DFT results

Task: estimate the M06-2X result for PoSe₂ (R-3m) (+3% [1-100] uniaxial strain).
Answer: calculated smallest direct gap 2.842 eV